Simulation summary

- Li₂TaNbO₆ (space group R3, no. 146), +2.4% uniaxial strain along [0001]: GGA-PBEsol hole effective mass (harmonic mean over directions) 1.825 m0, strain energy Es 3.710 meV per atom, uniaxial stress (+ tensile, − compressive) 5.038 GPa
- BCT-zinc oxide, +3% biaxial strain in the (001) plane: GGA-PBE hole effective mass (harmonic mean over directions) 0.393 m0; vs lab value: unstrained ZnO (wurtzite, P63mc): hole mass = 0.59 m_e (single value)
- zinc-blende CdSe (space group F-43m): GLLB-SC hole effective mass (harmonic mean over directions) 0.235 m0; vs lab value: CdSe (P63mc): hole mass = 0.6 m_e
- MgZnSe2 (space group P3m1): GGA-PBEsol hole effective mass (harmonic mean over directions) 0.333 m0, isotropic shear modulus μ (Hill approximation) 19.18 GPa, VRH-averaged elastic modulus E 51.54 GPa, c11 82.35 GPa, c12 43.22 GPa
- KLaTiO4 (space group P4/nmm), -0.8% biaxial strain in the (001) plane: r²SCAN hole effective mass (harmonic mean over directions) 4.418 m0, strain energy Es 1.094 meV per atom, half-trace of the in-plane stress tensor (compression negative) -1.404 GPa
- ordered Mg₀.₂Zn₀.₈O (space group I4̄m2, no. 119), at 2.5 GPa: SCAN hole effective mass (harmonic mean over directions) 0.758 m0
- CaAl₂SnO₆ (space group R32, no. 155), at 10 GPa: vdW-DF-cx (remark: doubtful) hole effective mass (harmonic mean over directions) 1.903 m0
- aluminum nitride, +1.2% shear strain between [0001] and [11-20]: GGA-PBEsol hole effective mass (harmonic mean over directions) 0.629 m0, strain energy Es 0.508 meV per atom, σ_shear 1.290 GPa
- In₄GaAlP₆ (space group Cm, no. 8), +3% uniaxial strain along [100]: GGA-PBE hole effective mass (harmonic mean over directions) 0.137 m0, strain energy Es 4.990 meV per atom, uniaxial stress (+ tensile, − compressive) 2.187 GPa
- InGaSTe (space group Pm), +2.4% biaxial strain in the (001) plane, other dimensions held: r²SCAN hole effective mass (harmonic mean over directions) 1.512 m0
- NaBa₃BiO₆ (space group R3̄c, no. 167), +2% uniaxial strain along [1-100]: DFT-LDA (remark: doubtful) hole effective mass (harmonic mean over directions) 1.898 m0
- HgInGaTe4 (space group Aem2): mBJ (remark: doubtful) hole effective mass (harmonic mean over directions) 0.475 m0
- LaBiSe₂Cl₂ (space group P4mm, no. 99): PBE+D3(BJ) hole effective mass (harmonic mean over directions) 1.142 m0
- Pb2BiNbO6 (space group Amm2), -1% biaxial strain in the (010) plane: GGA-PBE hole effective mass (harmonic mean over directions) 0.731 m0, strain energy Es 0.837 meV per atom, half-trace of the in-plane stress tensor (compression negative) -0.742 GPa
- cubic perovskite lithium tantalate: r²SCAN (remark: doubtful) hole effective mass (harmonic mean over directions) 1.605 m0
- GaAl₃P₃As (space group Cm, no. 8), +2% biaxial strain in the (001) plane: PBEsol+D3(BJ) hole effective mass (harmonic mean over directions) 0.258 m0